Computed values

When FeRuRhSn (F-43m) is calculated with DFT-r2SCAN, the unscreened free-carrier plasma energy ħω_p is 4.08 eV, the lowest plasmon energy ħω_pl is 8.88 eV, the solar absorptivity of the opaque material is 47 %, the visible light transmittance of a 10 nm film is 16 % and the average interband ε₂ between 800 and 2500 nm is 15.
We ran DFT-r2SCAN on Ti2AlSi3 (Amm2) and found that its unscreened free-carrier plasma energy ħω_p is 3.38 eV, its lowest of the three principal unscreened plasma energies is 2.66 eV, its lowest plasmon energy ħω_pl is 18.69 eV, its solar absorptivity of the opaque material is 47 %, its visible light transmittance of a 10 nm film is 21 % and its width of the hyperbolic region is 0.00 eV.
We ran DFT-r2SCAN on CaMgIn4 (Immm) and found that its unscreened free-carrier plasma energy ħω_p is 4.86 eV, its lowest of the three principal unscreened plasma energies is 4.32 eV, its lowest plasmon energy ħω_pl is 11.35 eV, its negative of the ratio of the real to the imaginary part of the permittivity at 633 nm is 0.37, its solar absorptivity of the opaque material is 32 % and its visible light transmittance of a 10 nm film is 13 %.
We ran DFT-r2SCAN on FeIr3 (P4/mmm) and found that its unscreened free-carrier plasma energy ħω_p is 5.51 eV, its lowest of the three principal unscreened plasma energies is 4.56 eV, its negative of the ratio of the real to the imaginary part of the permittivity at 633 nm is 0.46, its solar absorptivity of the opaque material is 25 %, its visible light transmittance of a 10 nm film is 10 % and its width of the hyperbolic region is 0.00 eV.
When Ta5NbC4 (C2/m) is calculated with DFT-r2SCAN, the unscreened free-carrier plasma energy ħω_p is 3.38 eV, the lowest of the three principal unscreened plasma energies is 2.52 eV, the lowest plasmon energy ħω_pl is 23.12 eV, the solar absorptivity of the opaque material is 45 %, the visible light transmittance of a 10 nm film is 21 % and the width of the hyperbolic region is 0.00 eV.
When TiPd14Sn (P4/mmm) is calculated with DFT-r2SCAN, the unscreened free-carrier plasma energy ħω_p is 3.83 eV, the lowest of the three principal unscreened plasma energies is 3.37 eV, the negative of the ratio of the real to the imaginary part of the permittivity at 633 nm is 0.53, the solar absorptivity of the opaque material is 31 %, the visible light transmittance of a 10 nm film is 19 % and the width of the hyperbolic region is 0.00 eV.
We ran DFT-r2SCAN on Pd8Zn2In (C2/m) and found that its unscreened free-carrier plasma energy ħω_p is 4.50 eV, its lowest of the three principal unscreened plasma energies is 3.58 eV, its negative of the ratio of the real to the imaginary part of the permittivity at 633 nm is 0.44, its solar absorptivity of the opaque material is 36 %, its visible light transmittance of a 10 nm film is 26 % and its width of the hyperbolic region is 0.00 eV.
When La3Mg2Pd4 (C2/m) is calculated with DFT-r2SCAN, the unscreened free-carrier plasma energy ħω_p is 2.94 eV, the lowest of the three principal unscreened plasma energies is 2.39 eV, the lowest plasmon energy ħω_pl is 9.51 eV, the negative of the ratio of the real to the imaginary part of the permittivity at 633 nm is 0.41, the solar absorptivity of the opaque material is 41 % and the visible light transmittance of a 10 nm film is 40 %.
When SrCu6Al (Immm) is calculated with DFT-r2SCAN, the unscreened free-carrier plasma energy ħω_p is 5.87 eV, the lowest of the three principal unscreened plasma energies is 4.33 eV, the lowest plasmon energy ħω_pl is 11.29 eV, the negative of the ratio of the real to the imaginary part of the permittivity at 633 nm is 1.4, the solar absorptivity of the opaque material is 26 % and the visible light transmittance of a 10 nm film is 39 %.
When ScHf2Pt9 (P4/mmm) is calculated with DFT-r2SCAN, the unscreened free-carrier plasma energy ħω_p is 3.38 eV, the solar absorptivity of the opaque material is 46 %, the visible light transmittance of a 10 nm film is 14 %, the width of the hyperbolic region is 0.00 eV and the average interband ε₂ between 800 and 2500 nm is 15.
We ran DFT-r2SCAN on HfZrAl2 (P4/mmm) and found that its unscreened free-carrier plasma energy ħω_p is 5.34 eV, its lowest of the three principal unscreened plasma energies is 4.49 eV, its lowest plasmon energy ħω_pl is 16.63 eV, its solar absorptivity of the opaque material is 43 %, its visible light transmittance of a 10 nm film is 28 % and its width of the hyperbolic region is 0.00 eV.
When beta-Ta2H (C222) is calculated with DFT-r2SCAN, the unscreened free-carrier plasma energy ħω_p is 5.95 eV, the lowest of the three principal unscreened plasma energies is 5.79 eV, the lowest plasmon energy ħω_pl is 22.05 eV, the solar absorptivity of the opaque material is 44 %, the visible light transmittance of a 10 nm film is 24 % and the width of the hyperbolic region is 0.00 eV.